Simulation summary

Within r²SCAN, Ba₈Pd₄TeS₃ (space group C2/m) is found to have a cell volume per atom of 35.0 A^3/atom. A neutral missing sulfur atom (next to 3 Pt) in IrPt₂S₆ (space group C2/m) (27-atom supercell, elemental reference states) was studied in r2SCAN+D3(BJ)-ATM, where its E_form equals 1.84 eV. A mercury atom occupying a gallium lattice site in Ga₂MnWO₈ (space group Cmmm) (1 out of 8) was studied in r2SCAN+rVV10 (remark: doubtful), where its total magnetization of the cell equals 11 μB. Sc₂Ni₁₂P₇ (space group P6̄) was studied in PBEsol+DMFT, where its highest long-lived on-site d-electron moment in the paramagnetic (PM) phase equals 0.064 μB and its largest unscreened (instantaneous) d-shell local moment equals 1.005 μB. Within HSE12s, Fe3AlSi2 (space group P4/mmm) is found to have a calculated electronic band gap of 0.00 eV. The (11-20) surface of ZrAuIn (space group P63mc) (4.6 Å film) was studied in DFT-LDA, where its calculated electronic band gap equals 0.00 eV. Within HSE, the (100) BaAu₂SnSb surface (space group I4̄m2) (t_film = 9.4 Å) is found to have a D(E) averaged from about 0.2 eV below to about 0.2 eV above E_F of 0.381 states/eV per atom. Within GGA-PBEsol, the (101̄0) Sc₃Pd₂Cu surface (space group P3̄m1) (t_film = 8.0 Å) is found to have a D(E) averaged from about 0.2 eV below to about 0.2 eV above E_F of 0.777 states/eV per atom.